r2SCAN+rVV10 gives a neutral S atom on P's site in clean mixed-dimer InP(001)-(2×4) surface (lateral cell area of 2.77 nm²) an average bond length between S in the outermost atomic layer and its host neighbors of 2.59 angstrom, an average bond distance ⟨r⟩ to the surrounding host atoms for S in the third atomic plane of 2.64 angstrom and a mean length of the S atom's bonds to the host (in the seventh atomic layer) of 2.64 Å.